First-principles data

We ran GGA-PBE on SnPbP2 (P2/m) (superlattice with a 1 + 1 repeat) and found that its mean distance from Sn to its 3 nearest neighbours is 2.681 Å and its mean distance from Pb to its 3 nearest neighbours is 2.785 Å.